DFT results

Task: estimate the r2SCAN ΔSCF on r2SCAN+rVV10 geometries result for a C atom (in C8H26N4Zr; bonded to 3 H and N; one of 8 alike) of reacted Zr(NMe2)4 (turned into C8H26N4Zr (with H2 from the slab, on O)) on 4H-SiC(0001) with each outermost Si capped by one OH (surface coverage 1.02 nm⁻²) (remark: not checked against measurements; an idealized termination; other products may be lower).
Answer: C 1s core-level binding-energy shift relative to C bonded to 3 H and N in gaseous Zr(NMe2)4, averaged over 8 such atoms -0.55 eV, initial-state part of the C 1s shift (relative to C bonded to 3 H and N in gaseous Zr(NMe2)4, a mean over 8 such atoms) 0.48 eV and C 1s CLS, final-state part, vs. C bonded to 3 H and N in Zr(NMe2)4(g), 8-atom average of such atoms -1.03 eV